Simulation summary

Within LAK ΔSCF on r²SCAN geometries, a Ti atom (bonded to 4 N at 2.05 to 2.11 Å and 1 O at 2.23 Å; bonded to the added N; in the electrode's outer plane) at interstitial N (1.4 Å outside the electrode's outer plane) in a stack of (001)-oriented monoclinic HfO₂ between two (111)-oriented TiN electrodes (remark: atoms' shifts narrowly missed their lab check; one small model of the interface) is found to have a Ti 2p BE shift vs. the same atom without the defect of 0.10 eV.

Li on Ga's site next to Ti on Ga's site in beta-Ga2O3 (C2/m) (charge -1, on the Ga site with 6 O at 1.94 to 2.07 Å, atom: Ti with 6 O at 1.79 to 2.21 Å, part of the defect) was studied in r²SCAN ΔSCF (remark: such values missed their lab check, which had only other elements), where its Ti 2p core-level binding energy shift relative to substitutional Ti on the Ga site in charge state +1 equals -1.06 eV, its initial-state contribution to the Ti 2p core-level shift relative to substitutional Ti on the Ga site in charge state +1 equals -1.22 eV and its final-state contribution to the Ti 2p core-level shift relative to Ti on the Ga site in charge state +1 equals 0.16 eV.

A Ti atom (bonded to 2 C at 2.19 to 2.21 Å, 3 Al at 2.64 to 2.93 Å and 1 Hf at 3.23 Å; bonded to the added C; in the electrode's outer plane) at C on O's site (1.5 Å outside the electrode's outer plane) in a stack of monoclinic HfO2(001) between Ti3AlC(001) electrodes was studied in r²SCAN ΔSCF (remark: atoms' shifts narrowly missed their lab check; one small model of the interface; atoms move off their sites; the stack's own moments are left out), where its Ti 2p BE shift vs. the same atom without the defect equals -0.23 eV.

Within r²SCAN ΔSCF, the P_Si–Ti_Si pair in β-Si₃N₄ (charge +1, atom: Ti with 4 N at 1.86 to 1.94 Å, part of the defect) (remark: such values missed their lab check, which had only other elements) is found to have a Ti 2p core-level binding energy shift relative to substitutional Ti on the Si site in charge state 0 of 0.62 eV, an initial-state contribution to the Ti 2p core-level shift relative to substitutional Ti on the Si site in charge state 0 of 0.69 eV and a final-state contribution to the Ti 2p core-level shift relative to Ti on the Si site in charge state 0 of -0.07 eV.

Within PBEsol ΔSCF on r²SCAN geometries, the Mg_Hf–Ti_Hf pair in m-HfO₂ (charge 0, atom: Ti with 6 O at 1.92 to 2.30 Å, part of the defect) (remark: such values missed their lab check, which had only other elements) is found to have a Ti 2p core-level binding energy shift relative to substitutional Ti on the Hf site in charge state 0 of -0.14 eV.

Within HSE06 ΔSCF on r²SCAN geometries, the N_C–Ti_Si pair in 4H-SiC (4H polytype, charge +1, on the C site with 4 Si at 1.88 to 1.90 Å and the Si site with 4 C at 1.88 to 1.89 Å, atom: Ti with 3 C at 1.98 to 2.01 Å and 1 N at 2.03 Å, part of the defect) (remark: such values missed their lab check, which had only other elements) is found to have a Ti 2p core-level binding energy shift relative to substitutional Ti on the Si site in charge state 0 of 0.95 eV.

Within HSE06 ΔSCF on r²SCAN geometries, the Na_Mg–Ti_Mg pair in rock-salt MgO (charge +1, atom: Ti with 6 O at 1.93 to 2.04 Å, part of the defect) (remark: such values missed their lab check, which had only other elements) is found to have a Ti 2p core-level binding energy shift relative to substitutional Ti on the Mg site in charge state +2 of -0.50 eV.

A Ti atom (bonded to 3 N at 2.00 to 2.18 Å, 3 O at 2.17 to 2.66 Å and 1 F at 2.41 Å; bonded to the added F; in the electrode's outer plane that the polarization points towards) at interstitial F (1.6 Å into the electrode from the electrode's outer plane that the polarization points towards) in a stack of o-phase Hf₀.₅Zr₀.₅O₂ MIM stack (TiN(111) electrodes, O excess of 5.6 atoms nm⁻²) was studied in PBEsol ΔSCF on r²SCAN geometries (remark: atoms' shifts narrowly missed their lab check; one small model of the interface; the oxide has a head-to-head domain wall; includes a wider rearrangement of the stack; atoms move off their sites; the defect has rebonded away from its first site), where its Ti 2p BE shift vs. the same atom without the defect equals 0.17 eV, its initial-state component of the Ti 2p CLS vs. the same atom in the defect-free cell equals 0.16 eV and its core-hole screening contribution to the Ti 2p shift with respect to the same atom in the absence of the defect equals 0.01 eV.